Computed values

Compound  Symmetry  Case  Functional  Remark  Result
Cu2Al3  P-3m1  r2SCAN structure  hybrid DFT (HSE06)  -  Sharvin conductance per unit area through the (0001) plane 0.552 ×10¹⁵ S/m²; Sharvin conductance per unit area through the (10-10) plane 0.573 ×10¹⁵ S/m²; Sharvin conductance per unit area through the (11-20) plane 0.564 ×10¹⁵ S/m²; Sharvin conductance per unit area through the (10-11) plane 0.565 ×10¹⁵ S/m²
GeOsSc  P-62m, #189  r2SCAN structure  DFT (r2SCAN)  -  Sharvin conductance per unit area through the (0001) plane 0.440 ×10¹⁵ S/m²; Sharvin conductance per unit area through the (10-10) plane 0.0661 ×10¹⁵ S/m²; Sharvin conductance per unit area through the (11-20) plane 0.0667 ×10¹⁵ S/m²; Sharvin conductance per unit area through the (10-11) plane 0.382 ×10¹⁵ S/m²
LaZn₄  Cmcm, #63  r2SCAN structure, axes c < a < b  r2SCAN+SOC  -  Sharvin conductance per unit area through the (111) plane 0.451 ×10¹⁵ S/m²
Pt₅SbSi  P4/mmm, #123  r2SCAN structure  DFT (PBEsol)  -  Sharvin conductance per unit area through the (001) plane 0.513 ×10¹⁵ S/m²; Sharvin conductance per unit area through the (100) plane 0.363 ×10¹⁵ S/m²; Sharvin conductance per unit area through the (110) plane 0.392 ×10¹⁵ S/m²; Sharvin conductance per unit area through the (101) plane 0.436 ×10¹⁵ S/m²; Sharvin conductance per unit area through the (111) plane 0.423 ×10¹⁵ S/m²
GeRhSc  Pnma, #62  r2SCAN structure, axes b < a < c  DFT (PBEsol)  -  Sharvin conductance per unit area through the (001) plane 0.250 ×10¹⁵ S/m²; Sharvin conductance per unit area through the (100) plane 0.240 ×10¹⁵ S/m²; Sharvin conductance per unit area through the (010) plane 0.332 ×10¹⁵ S/m²; Sharvin conductance per unit area through the (110) plane 0.311 ×10¹⁵ S/m²; Sharvin conductance per unit area through the (101) plane 0.264 ×10¹⁵ S/m²; Sharvin conductance per unit area through the (011) plane 0.330 ×10¹⁵ S/m²
CaGaPt  Pnma, #62  r2SCAN structure, axes b < a < c  LAK  -  Sharvin conductance per unit area through the (001) plane 0.384 ×10¹⁵ S/m²; Sharvin conductance per unit area through the (100) plane 0.484 ×10¹⁵ S/m²; Sharvin conductance per unit area through the (010) plane 0.621 ×10¹⁵ S/m²; Sharvin conductance per unit area through the (110) plane 0.615 ×10¹⁵ S/m²; Sharvin conductance per unit area through the (101) plane 0.460 ×10¹⁵ S/m²; Sharvin conductance per unit area through the (011) plane 0.568 ×10¹⁵ S/m²
B₂CRh₂Y  I4/mmm, #139  r2SCAN structure  DFT (r2SCAN)  -  Sharvin conductance per unit area through the (001) plane 0.511 ×10¹⁵ S/m²; Sharvin conductance per unit area through the (100) plane 0.574 ×10¹⁵ S/m²; Sharvin conductance per unit area through the (110) plane 0.593 ×10¹⁵ S/m²; Sharvin conductance per unit area through the (101) plane 0.563 ×10¹⁵ S/m²; Sharvin conductance per unit area through the (111) plane 0.584 ×10¹⁵ S/m²
La₂RhSi₃  P6/mmm, #191  r2SCAN structure  DFT (r2SCAN)  -  Sharvin conductance per unit area through the (0001) plane 0.262 ×10¹⁵ S/m²; Sharvin conductance per unit area through the (10-10) plane 0.215 ×10¹⁵ S/m²; Sharvin conductance per unit area through the (11-20) plane 0.219 ×10¹⁵ S/m²; Sharvin conductance per unit area through the (10-11) plane 0.261 ×10¹⁵ S/m²
cubic Laves phase Al₂Lu  -  r2SCAN structure  LAK  -  Sharvin conductance per unit area through the (001) plane 0.522 ×10¹⁵ S/m²; Sharvin conductance per unit area through the (110) plane 0.537 ×10¹⁵ S/m²; Sharvin conductance per unit area through the (111) plane 0.542 ×10¹⁵ S/m²
B₄Mg₂Ru₅  Pbam, #55  r2SCAN structure, axes c < a < b  hybrid DFT (HSE06)  -  Sharvin conductance per unit area through the (001) plane 0.379 ×10¹⁵ S/m²; Sharvin conductance per unit area through the (100) plane 0.238 ×10¹⁵ S/m²; Sharvin conductance per unit area through the (010) plane 0.347 ×10¹⁵ S/m²; Sharvin conductance per unit area through the (110) plane 0.304 ×10¹⁵ S/m²; Sharvin conductance per unit area through the (101) plane 0.370 ×10¹⁵ S/m²; Sharvin conductance per unit area through the (011) plane 0.380 ×10¹⁵ S/m²
Ba₃Ge₁₆Ir₄  I4/mmm, #139  r2SCAN structure  hybrid DFT (HSE06)  -  Sharvin conductance per unit area through the (001) plane 0.264 ×10¹⁵ S/m²; Sharvin conductance per unit area through the (100) plane 0.331 ×10¹⁵ S/m²; Sharvin conductance per unit area through the (110) plane 0.331 ×10¹⁵ S/m²; Sharvin conductance per unit area through the (101) plane 0.329 ×10¹⁵ S/m²; Sharvin conductance per unit area through the (111) plane 0.329 ×10¹⁵ S/m²
Td-Te₂W  -  r2SCAN structure, axes a < b < c  DFT (PBEsol)  without dispersion, so weakly bound layers or chains may lie too far apart; its Fermi surface is small, so slight doping could change this greatly  Sharvin conductance per unit area through the (001) plane 0.0208 ×10¹⁵ S/m²; Sharvin conductance per unit area through the (100) plane 0.0512 ×10¹⁵ S/m²; Sharvin conductance per unit area through the (010) plane 0.0627 ×10¹⁵ S/m²; Sharvin conductance per unit area through the (110) plane 0.0537 ×10¹⁵ S/m²; Sharvin conductance per unit area through the (101) plane 0.0502 ×10¹⁵ S/m²; Sharvin conductance per unit area through the (011) plane 0.0584 ×10¹⁵ S/m²